First-principles data

Ca2Au (space group Cmce, orthorhombic), uniaxial strain ε = -1% along [100]; HSE06; volume: 35 A^3/atom